Computed values

[RPBE-D3//r2SCAN+rVV10] isobutane adsorbed on α-cristobalite SiO2(101) with 4.9 single silanols per nm², molecular adsorbate, areal density 0.61 nm⁻² (remark: the same calculation in r2SCAN+rVV10 missed its lab check): adsorption energy (negative if bound) = -0.35 eV
[HSE06-D3//r2SCAN+rVV10] AlMe2(OiPr) adsorbed on Si(110), with one H on each top Si atom, coverage 0.80 per nm², intact (remark: not checked against measurements; counts from the monomer, though the vapour can be largely dimers): adsorption energy (negative if bound) = -0.66 eV
[r2SCAN+rVV10] MgCp2 adsorbed on amorphous Al2O3 with 7.2 OH per nm², molecular adsorbate, areal density 0.90 nm⁻² (remark: not checked against measurements; partly dissociated, with a bond stretched by over 18%; one small patch, and a learned potential made the glass; the surface is metastable, as it has a lower form; a bond of the surface opens): adsorption energy (negative if bound) = -1.69 eV
[rev-vdW-DF2//r2SCAN+rVV10] NH3 adsorbate on chlorinated P2_1/c HfO2(-111), 2.3 terminal and 6.9 bridging Cl nm⁻², molecular adsorbate, areal density 0.76 nm⁻² (remark: not checked against measurements): adsorption energy (negative if bound) = -0.58 eV
[optB88-vdW//rev-vdW-DF2] Ru(PhEt)(chd) adsorbed on Ru(0001) precovered with 3.8 NH per nm², 1.59 nm² cell, PhEt: ethylbenzene, chd: 1,3-cyclohexadiene (remark: the same calculation in rev-vdW-DF2 missed its lab check on clean surfaces): adsorption energy E_ads (negative = bound) = -1.25 eV, ΔE_ads relative to the clean surface (positive = weaker adsorption) = 0.60 eV